Simulation summary

DFT-r2SCAN run on amorphous InGaZnO4 (cooled at 270 K/ps), Ga atom (bonded to 4 O; 3.50 Å from the defect) at interstitial H (charge -1; as a hydroxyl; nearest metals Zn at 2.6 Å, Zn at 2.7 Å, Zn at 2.8 Å, In at 2.9 Å and In at 3.3 Å) (remark: such values missed their lab check; a learned potential made the glass; metals trap two of the electrons, and in HSE06 such forms are almost never as stable as charge +1; includes a lasting rearrangement of the glass) finished: gallium-71 quadrupolar coupling C_Q = -24.0 MHz, quadrupolar asymmetry parameter ηQ = 0.54